Calculated properties

Calculations on Cu diffusion along the coincidence interface of Ru(0001) with Ta-terminated WC-type TaN(0001) (domain-matched at 16:13 surface unit cells, 13.9° twist, TaN carrying strains of 2.2% and 2.2%) with r2SCAN (remark: this method missed its lab check; an idealized interface; metastable, as the host can rebuild around the defect) yield an energy of the Cu–vacancy complex on Ru sites above the most stable Cu configuration there of 1.48 eV.